Simulation summary

The (010) surface plane of BaMg5Ga2 [No. 71] (12.2 Å slab) was studied in HSE12, where its calculated band gap equals 0.00 eV.
Within r2SCAN meta-GGA, Sb substituting for Ge (site 4 of 4) in Y3Fe2Ge7 [P2/m] (1 in 14) is found to have a substitution energy of 0.42 eV.
Within HSE06+D3(BJ), TaPtSe3Te [No. 8] is found to have a calculated band gap of 0.00 eV.
Within SCAN, the (001) surface of beta-PbO2 [P42/mnm] (3.4 Å film) (remark: doubtful: it includes the strain energy of another functional's geometry) is found to have a surface energy of 1.01 J/m2.
Within DFT (PBEsol), a (100)-oriented film of HgZnS2 (~10 Å thick, indexed on the ordered crystal's axes) is found to have a lattice constant a of 5.618 Å, a lattice constant b of 7.958 Å, a mean distance to the nearest neighbour of 2.337 Å and a height between the outermost atoms of 8.462 Å.
A neutral missing oxygen atom (v_O) in Ba2Fe2OS2F2 [No. 139] (cell size N_atoms = 36) was studied in WC, where its density of states within about 0.4 eV of the Fermi level equals 0.319 states/eV per atom, its spin polarisation near the Fermi level equals -78.81 %, its net spin moment of the cell equals 30 μB and its largest spin moment on one atom equals 3.481 μB.
Within mBEEF, the (100) surface of Sr2GaSbP [P21/m] (20.9 Å film) is found to have a density of states within about 0.2 eV of the Fermi level of 0.402 states/eV per atom.
In2Al5GaP6Sb2 [No. 8] was studied in PET-OMAD-S (machine-learned potential), where its shear modulus (Hill average) equals 30.01 GPa, its Young's modulus (Hill average) equals 78.44 GPa, its highest zone-centre vibration of the computed cell equals 424.2 cm⁻¹, its energy of mixing from InGa3P3Sb and InAl3P3Sb in the P3m1 structure equals 5.074 meV/atom, its Poisson's ratio (Hill average) equals 0.307 and its Vickers hardness (empirical estimate) equals 4.532 GPa.